Calculated properties

At the r2SCAN+rVV10 level, Rb2NaInAs2 in Ibam shows a formation energy from the elements of -0.66 eV atom⁻¹.
At the DFT (r2SCAN) level, VRe4B3 in I4/mcm shows a formation energy from the elements of -0.30 eV atom⁻¹.
At the DFT (r2SCAN) level, wurtzite cadmium(II) oxide shows a formation energy from the elements of -1.18 eV atom⁻¹. As measured, CdO (fcc, Fm-3m) has a formation enthalpy of -258.2 kJ/mol (298 K).
At the hybrid DFT (HSE06) level, KGaZrSe4 in C2/m shows a formation energy from the elements of -1.17 eV atom⁻¹.
According to DFT (r2SCAN), La2Bi4Sn6O21 in Fdd2 has a formation energy from the elements of -2.03 eV atom⁻¹.
At the r2SCAN+U level, Mg4MnO5 in I4/m shows a formation energy from the elements of -2.81 eV atom⁻¹.
At the DFT (r2SCAN) level, BaLu2Se4 in Pnma shows a formation energy from the elements of -2.23 eV atom⁻¹.
At the r2SCAN+rVV10 level, Ag2Hg4Ni3F30 in P-1 shows a formation energy from the elements of -1.45 eV atom⁻¹.
According to DFT (r2SCAN), V5B6 in Pmma has a formation energy from the elements of -0.89 eV atom⁻¹.
At the r2SCAN+rVV10 level, HgF2 (mercury(II) fluoride) in Fm-3m shows a formation energy from the elements of -1.65 eV atom⁻¹. In experiments on it, the formation enthalpy is -421 kJ/mol (cubic).
At the DFT-PBEsol level, CoNb2O3 in P4/mmm shows a formation energy from the elements of -1.77 eV atom⁻¹.
According to r2SCAN+rVV10, La3SiPI2 in P2_1/m has a formation energy from the elements of -1.50 eV atom⁻¹.